DFT results

Tl2Co3ScF12 (space group C2/m) | r2SCAN+U | magnitude of ms(Co) with SOC: 2.82 μB | total spin magnetic moment with spin-orbit coupling: 3.25 μB per formula unit
MnYbFrSe3 (space group #63) | r2SCAN+rVV10 | spin polarization of the current: 100 %
InBaSb (space group #8) | r2SCAN+rVV10 | electron effective mass m* along a direction tilted 11° from the reciprocal axis a*: 0.29 m_0 | electron effective mass along [010]: 0.58 m_0 | electron m* at 11° relative to the c axis: 1.4 m_0
CoTl3Na4O8 (space group #166) | DFT (r2SCAN) | minimum cobalt–oxygen bond distance d_min: 2.00 Å | minimum thallium–oxygen bond distance d_min: 2.27 Å | minimum sodium–oxygen bond distance d_min: 2.37 Å
ordered Ti2Ga0.5Al2.5 (space group #83) | DFT (r2SCAN) | real part ε1 of the complex permittivity for 633 nm light: 1.2 | imaginary permittivity ε″ at 633 nm: 20
MoSc6As2 (space group #189) | DFT (r2SCAN) | enthalpy of formation: -0.74 eV/atom
SrGe (space group #62) | DFT (r2SCAN) | unscreened Drude plasma energy: 2.13 eV | minimum principal-axis bare plasma energy ħω_p,min: 1.62 eV | position of the lowest plasmon resonance: 12.05 eV | opaque-surface solar absorptance α_sol: 61 % | VLT (10 nm film): 24 % | spectral width of the indefinite-permittivity range: 0.00 eV
InZnAu14 (space group #123) | DFT (r2SCAN) | Fermi-level density of states g(EF) in the presence of SOC: 0.31 per eV per atom